Computed values

Fe4GaB4 [Immm] | DFT (r2SCAN) | largest atomic magnetic moment: 2.05 Bohr magnetons | saturation magnetisation μ_0M_s: 1.05 T | abs((N_↑ − N_↓)/(N_↑ + N_↓)) at E_F: 46 % | lowest energy among non-FM spin configurations, referenced to FM: 24 meV per magnetic atom
CsOsO4 [Pbcn] | r²SCAN+rVV10 | largest atomic magnetic moment: 0.29 Bohr magnetons | saturation magnetisation μ_0M_s: 0.00 T | lowest energy among non-FM spin configurations, referenced to FM: -4 meV per magnetic atom